Simulation summary

According to PBEsol, TaV3Pd4 in P-1 has an electronic density of states near the Fermi level (within about 0.4 eV) of 0.901 states/eV per atom and an energy relative to the I4mm ordering of -6.890 meV atom⁻¹.